First-principles data

| Formula | Symmetry | Method | Result |
|---|---|---|---|
| Ru2RhAl3 | P4/mmm | r2SCAN+D3(BJ) | volume 13.1 Å³/atom |
| Nb2W3Si3C8 | P3m1 | HSEsol | density of states within about 0.4 eV of the Fermi level 0.316 states/eV per atom; shear modulus (Hill average) 69.72 GPa; Young's modulus (Hill average) 190.4 GPa; elastic constant C11 363.0 GPa; elastic constant C12 126.4 GPa; elastic constant C13 180.9 GPa |